Computed values

Calculations on RbCl2F (110) (P4/mmm) (11.2 Å slab) with EV93 yield an electron affinity (EA) of 3.07 eV.